| crystal | case | functional | remark | min. d(C–Hf), adsorbate C to surface Hf [Å] | min. d(O–Hf), adsorbate O to surface Hf [Å] | min. d(C–O), adsorbate C to surface O [Å] |
|---|---|---|---|---|---|---|
| acetylacetone (enol) adsorbed on bare monoclinic HfO2(-111) | coverage 0.76 per nm², intact | r²SCAN+rVV10 | at best metastable, as a reacted form is lower in r2SCAN+rVV10 | 2.72 | 2.23 | 1.40 |